First-principles data

Crystal & Symmetry & System & Theory & Remark & Result \\
\hline
2H-WSe2 & P63/mmc & O on Se's site next to Ta on W's site, 2H polytype, at the measured lattice, charge -1, Cs symmetry, local vibrational mode: the 3rd highest of 4 & r2SCAN & - & isotope shift of the harmonic wavenumber (¹⁸O in place of ¹⁶O at the defect's O) -26.7 cm-1 \\
cubic BAs & F-43m, No. 216 & Si–C complex (SiB–CAs), charge 0, C3v symmetry, local vibrational mode: the 7th highest of 9, 2-fold degenerate, in a phonon gap & r2SCAN & its lab check passed, but had no case like this & isotope shift of the harmonic wavenumber (¹³C in place of ¹²C at the defect's C) -1.7 cm-1; isotope shift of the harmonic wavenumber (³⁰Si in place of ²⁸Si at the defect's Si) -7.6 cm-1 \\
wurtzite AlN & P63mc & B on Al's site next to interstitial N, charge +1, Cs symmetry, local vibrational mode: the 2nd highest of 2, mostly of atoms other than the defect's N and B, in a phonon gap & r2SCAN & its lab check passed, but had no case like this; the ground state's spin is unsure & isotope shift of the harmonic wavenumber (¹⁰B in place of ¹¹B at the defect's B) 1.0 cm-1 \\
HfZrO4 & Pc & W on Hf's site next to interstitial O, polar orthorhombic phase, Hf and Zr in alternate (001) planes, charge +2, at a 3-fold site of O, C1 symmetry, local vibrational mode: the only one, mainly a stretch of O-O & r2SCAN & its lab check passed, but had no case like this & isotope shift of the harmonic wavenumber (¹⁸O in place of ¹⁶O at the defect's O) -21.6 cm-1; isotope shift of the harmonic wavenumber (¹⁸O in place of ¹⁶O at an O 1.44 Å from the defect's O) -30.1 cm-1 \\
GaAs & - & vacancy–Si complex (VGa–SiAs), charge -2, C3v symmetry, local vibrational mode: the only one, 2-fold degenerate & r2SCAN & a nearby empty level may soften the modes too much & isotope shift of the harmonic wavenumber (³⁰Si in place of ²⁸Si at the defect's Si) -9.8 cm-1 \\
zinc-blende InP & F-43m & C on P's site next to O on P's site, charge 0, Cs symmetry, local vibrational mode: the 6th highest of 6, in a phonon gap & r2SCAN & its lab check passed, but had no case like this; the structure may be metastable in r2SCAN & isotope shift of the harmonic wavenumber (¹⁸O in place of ¹⁶O at the defect's O) -9.9 cm-1 \\
4H-SiC & - & P–Mg complex (PC–MgSi), 4H polytype, charge 0, Cs but nearly C3v symmetry, local vibrational mode: the 4th highest of 4, mostly of atoms other than the defect's Mg, in a phonon gap & r2SCAN & its lab check passed, but had no case like this & isotope shift of the harmonic wavenumber (²⁶Mg in place of ²⁴Mg at the defect's Mg) -1.3 cm-1 \\
α-Al2O3 & R-3c, No. 167 & Cl–C complex (ClO–CAl), charge 0, C1 symmetry, local vibrational mode: the 2nd highest of 2, an asymmetric O-C-O stretch & r2SCAN & its lab check passed, but had no case like this & isotope shift of the harmonic wavenumber (¹³C in place of ¹²C at the defect's C) -19.5 cm-1; isotope shift of the harmonic wavenumber (¹⁸O in place of ¹⁶O at an O 1.41 Å from the defect's C) -9.3 cm-1 \\
MgO & - & vacancy–B complex (VMg–BMg), charge -1, Cs symmetry, local vibrational mode: the highest of 4 & r2SCAN & its lab check passed, but had no case like this & isotope shift of the harmonic wavenumber (¹⁰B in place of ¹¹B at the defect's B) 46.6 cm-1 \\
GaN & - & N–Si complex (N_i–Si_Ga), charge +1, Cs symmetry, local vibrational mode: the 10th highest of 11, in a phonon gap & r2SCAN & its lab check passed, but had no case like this & isotope shift of the harmonic wavenumber (¹⁵N in place of ¹⁴N at the defect's N) -0.4 cm-1; isotope shift of the harmonic wavenumber (³⁰Si in place of ²⁸Si at the defect's Si) -5.6 cm-1 \\
BN & F-43m & interstitial B, charge +1, D2d symmetry, local vibrational mode: the 2nd highest of 2, degenerate & r2SCAN & - & isotope shift of the harmonic wavenumber (¹⁰B in place of ¹¹B at the defect's B) 35.9 cm-1 \\
AlAs & - & O dopant on an As site (OAs), charge -1, Cs symmetry, local vibrational mode: the highest of 8 & r2SCAN & - & isotope shift of the harmonic wavenumber (¹⁸O in place of ¹⁶O at the defect's O) -25.2 cm-1 \\
GaP & - & Si–N complex (SiGa–NP), charge -1, Cs symmetry, local vibrational mode: the 5th highest of 8, mostly of atoms other than the defect's Si and N, in a phonon gap & r2SCAN & its lab check passed, but had no case like this & isotope shift of the harmonic wavenumber (³⁰Si in place of ²⁸Si at the defect's Si) -0.9 cm-1 \\
HfO2 & Pca21 & C on O's site next to N on O's site, charge +3, at a 3-fold site of O, C1 symmetry, local vibrational mode: the highest of 2, shared by the defect's C and N & r2SCAN & its lab check passed, but had no case like this; the structure may be metastable in r2SCAN & isotope shift of the harmonic wavenumber (¹⁵N in place of ¹⁴N at the defect's N) -22.6 cm-1; isotope shift of the harmonic wavenumber (¹³C in place of ¹²C at the defect's C) -34.0 cm-1 \\
2H-MoS2 & - & H–Ti complex (H_i–Ti_Mo), 2H polytype, at the measured lattice, charge -1, Cs symmetry, local vibrational mode: the 3rd highest of 3, a bend or wag of H across its bond to S & r2SCAN & the structure may be metastable in r2SCAN & isotope shift of the harmonic wavenumber (³⁴S in place of ³²S at an S 1.35 Å from the defect's H) -1.9 cm-1 \\
hexagonal La2O3 & P-3m1 & Ge on La's site next to Si on La's site, charge 0, C1 but nearly Cs symmetry, local vibrational mode: the 3rd highest of 4 found about its light atoms, mainly a stretch of O-Si & r2SCAN & its lab check passed, but had no case like this & isotope shift of the harmonic wavenumber (³⁰Si in place of ²⁸Si at the defect's Si) -6.2 cm-1; isotope shift of the harmonic wavenumber (¹⁸O in place of ¹⁶O at an O 1.66 Å from the defect's Si) -27.9 cm-1 \\